Calculated properties

Task: estimate the PBEsol result for TaP2 in C2/m (cell parameters taken from MoP2).
Answer: mean distance to the nearest neighbour 2.368 Å and mean distance from the Ta site to its 11 nearest neighbours 2.659 Å

Task: estimate the LDA result for ZrCo6Ge6 in P6/mmm (+1.6% biaxial strain parallel to (11-20), zero out-of-plane strain).
Answer: mean distance to the nearest neighbour 2.437 Å, shortest distance from Co to its first shell of neighbours 2.406 Å and longest distance from Co to its first shell of neighbours 2.598 Å

Q: What does PBEsol give for Sr2HfTiO6 in Amm2 (-2.4% biaxial strain parallel to (010), zero out-of-plane strain)?
A: The mean distance to the nearest neighbour is 2.052 Å, the shortest distance from Sr to its first shell of neighbours is 2.611 Å and the longest distance from Sr to its first shell of neighbours is 2.989 Å.

Q: What does PBE give for AlSc3O6 in R3 (+3% uniaxial strain along [0001], other dimensions held)?
A: The mean distance to the nearest neighbour is 2.009 Å, the shortest distance from Sc to its first shell of neighbours is 2.051 Å and the longest distance from Sc to its first shell of neighbours is 2.262 Å.

Task: estimate the PBE result for Pt3Pd3Si2 in Pmmm (on the lattice of Pt3Ni3Si2).
Answer: mean distance to the nearest neighbour 2.607 Å and mean distance from the Pd site to its 12 nearest neighbours 2.633 Å

Task: estimate the PBEsol result for KCrAs2O7 in C2 (-4.5% biaxial strain in the (001) plane, other dimensions held).
Answer: mean distance to the nearest neighbour 1.799 Å, shortest distance from O to its first shell of neighbours 1.681 Å and longest distance from O to its first shell of neighbours 1.777 Å

Task: estimate the PBE result for BaSrZr2O6 in Amm2 (+3% biaxial strain in the (010) plane, other dimensions held).
Answer: mean distance to the nearest neighbour 2.236 Å, shortest distance from O to its first shell of neighbours 2.076 Å and longest distance from O to its first shell of neighbours 2.202 Å

Task: estimate the PBEsol result for a 2D sheet of Mo2ReS5Se (uniaxially strained by +2% along a shortest lattice vector, transverse dimensions unchanged).
Answer: mean distance to the nearest neighbour 2.387 Å, height between the outermost atoms 3.206 Å, shortest distance from Re to its first shell of neighbours 2.345 Å and longest distance from Re to its first shell of neighbours 2.525 Å

Task: estimate the r²SCAN result for Zr2Ti3N5 in C2/m (+3% uniaxial strain along [001], other dimensions held).
Answer: mean distance to the nearest neighbour 2.156 Å, shortest distance from Ti to its first shell of neighbours 2.117 Å and longest distance from Ti to its first shell of neighbours 2.267 Å

Q: What does PBEsol give for TaPbSe2 in P-6m2 (ε = -3% along [11-20], all other strain components zero)?
A: The mean distance to the nearest neighbour is 2.670 Å, the shortest distance from Pb to its first shell of neighbours is 2.999 Å and the longest distance from Pb to its first shell of neighbours is 2.999 Å.

Task: estimate the r²SCAN result for ZnMg3 in P63/mmc (cell parameters taken from ZnPb3).
Answer: mean distance to the nearest neighbour 3.316 Å and mean distance from the Mg site to its 12 nearest neighbours 3.403 Å

Q: What does r²SCAN give for NaSn2As2 in R-3m (+1.5% biaxial strain in the (0001) plane, other dimensions held)?
A: The mean distance to the nearest neighbour is 2.792 Å, the shortest distance from Sn to its first shell of neighbours is 2.712 Å and the longest distance from Sn to its first shell of neighbours is 2.712 Å.

Task: estimate the r²SCAN result for Ba2ZrTiO6 in P4/mmm (ε = +3% along [001], all other strain components zero).
Answer: mean distance to the nearest neighbour 2.202 Å, shortest distance from O to its first shell of neighbours 1.993 Å and longest distance from O to its first shell of neighbours 2.212 Å

Task: estimate the PBE result for cubic fluorite SnO2.
Answer: mean distance to the nearest neighbour 2.221 Å, lattice constant a 5.129 Å and mean distance from the Sn site to its 8 nearest neighbours 2.221 Å

Task: estimate the r²SCAN result for Li2Ga in Cmcm (+1.5% biaxial strain parallel to (010), zero out-of-plane strain) (remark: doubtful).
Answer: mean distance to the nearest neighbour 2.650 Å, shortest distance from Li to its first shell of neighbours 2.663 Å and longest distance from Li to its first shell of neighbours 3.272 Å

Q: What does PBEsol give for LaTaO4 in I-4m2 (+1% uniaxial strain along [110], other dimensions held)?
A: The mean distance to the nearest neighbour is 2.040 Å, the shortest distance from O to its first shell of neighbours is 1.973 Å and the longest distance from O to its first shell of neighbours is 2.033 Å.

Q: What does PBE give for moissanite-6H (SiC) (+1.6% biaxial strain parallel to (0001), zero out-of-plane strain)?
A: The mean distance to the nearest neighbour is 1.910 Å, the shortest distance from C to its first shell of neighbours is 1.908 Å and the longest distance from C to its first shell of neighbours is 1.924 Å.

Q: What does PBEsol give for Co3PdMn2 in P3m1 (+4.5% shear deformation between [0001] and [11-20])?
A: The mean distance to the nearest neighbour is 2.400 Å, the shortest distance from Pd to its first shell of neighbours is 2.515 Å and the longest distance from Pd to its first shell of neighbours is 2.696 Å.

Task: estimate the PBEsol result for a 2D sheet of MoSeTe (both in-plane lattice constants changed by -1.5%).
Answer: mean distance to the nearest neighbour 2.585 Å, height between the outermost atoms 3.947 Å, shortest distance from Mo to its first shell of neighbours 2.489 Å and longest distance from Mo to its first shell of neighbours 2.780 Å

Q: What does PBE+D3(BJ) give for TiSn2S3Se3 in P3m1 (-2.4% uniaxial strain parallel to [1-100]) (remark: doubtful: the cells may differ in a second way, such as a distortion that only some of them made, so their differences needn't come from the stated change)?
A: The mean distance to the nearest neighbour is 2.551 Å, the shortest distance from Ti to its first shell of neighbours is 2.432 Å and the longest distance from Ti to its first shell of neighbours is 2.638 Å.

Task: estimate the PBE result for GeSi3O8 in C2 (+1% biaxial strain parallel to (001), zero out-of-plane strain).
Answer: mean distance to the nearest neighbour 1.639 Å, shortest distance from Ge to its first shell of neighbours 1.753 Å and longest distance from Ge to its first shell of neighbours 1.756 Å

Q: What does PBE give for Ga2PAs in Cm (cell parameters taken from In2PAs)?
A: The mean distance to the nearest neighbour is 2.600 Å and the mean distance from the Ga site to its 4 nearest neighbours is 2.630 Å.

Q: What does PBE give for BaSrF2Cl2 in Imma (+1% uniaxial strain along [010], other dimensions held)?
A: The mean distance to the nearest neighbour is 2.774 Å, the shortest distance from Ba to its first shell of neighbours is 2.686 Å and the longest distance from Ba to its first shell of neighbours is 2.686 Å.

Task: estimate the PBEsol result for MnFe2 in C2/m (ε = -2.25% along [100], all other strain components zero) (remark: doubtful).
Answer: mean distance to the nearest neighbour 2.404 Å, shortest distance from Mn to its first shell of neighbours 2.415 Å and longest distance from Mn to its first shell of neighbours 2.449 Å

Task: estimate the PBE result for RuCoNi3Al5 in Amm2 (ε = +3% along [010], all other strain components zero).
Answer: mean distance to the nearest neighbour 2.508 Å, shortest distance from Ni to its first shell of neighbours 2.495 Å and longest distance from Ni to its first shell of neighbours 2.974 Å

Task: estimate the PBE result for a sheet of AsSbSTe2 (+1% biaxial strain in its plane).
Answer: mean distance to the nearest neighbour 2.875 Å, height between the outermost atoms 6.605 Å, shortest distance from Sb to its first shell of neighbours 2.911 Å and longest distance from Sb to its first shell of neighbours 2.975 Å

Q: What does PBEsol give for RuCo in R-3m (on the lattice of RuIr)?
A: The mean distance to the nearest neighbour is 2.597 Å and the mean distance from the Co site to its 12 nearest neighbours is 2.674 Å.

Q: What does PBEsol give for PbAlGeH in P3m1 (ε = +3% along [0001], all other strain components zero)?
A: The mean distance to the nearest neighbour is 2.124 Å, the shortest distance from H to its first shell of neighbours is 1.730 Å and the longest distance from H to its first shell of neighbours is 1.730 Å.

Q: What does rev-vdW-DF2 give for a 2D sheet of SnGeTe2?
A: The mean distance to the nearest neighbour is 2.831 Å, the height between the outermost atoms is 9.050 Å, the lattice constant a is 4.364 Å, the lattice constant b is 4.601 Å and the mean distance from the Te site to its 3 nearest neighbours is 2.913 Å.

Q: What does r²SCAN give for W3Hf2Si10 in C2/m (cell parameters taken from W3Mo2Si10)?
A: The mean distance to the nearest neighbour is 2.558 Å and the mean distance from the Hf site to its 10 nearest neighbours is 2.643 Å.

Q: What does PBEsol give for zinc-blende AlSb (+4.5% biaxial strain parallel to (111), zero out-of-plane strain)?
A: The mean distance to the nearest neighbour is 2.712 Å, the shortest distance from Sb to its first shell of neighbours is 2.712 Å and the longest distance from Sb to its first shell of neighbours is 2.765 Å.

Task: estimate the PBEsol result for VBO3 in R-3c (cell parameters taken from AlBO3).
Answer: mean distance to the nearest neighbour 1.478 Å and mean distance from the V site to its 6 nearest neighbours 1.941 Å